formula; space group; case; theory; result
GaMoNbSc; P4mm, tetragonal; -0.5% (110) biaxial strain; HSE06; "density of states within about 0.2 eV of the Fermi level 0.514 states/eV per atom; mean Fermi velocity 4.154 10⁵ m/s; energy relative to the unstrained cell 0.383 meV/atom; mean in-plane stress, positive in tension -0.773 GPa"
NbPd2Sn; Fm-3m, cubic; -; PBEsol; "density of states within about 0.2 eV of the Fermi level 0.691 states/eV per atom; mean Fermi velocity 3.908 10⁵ m/s"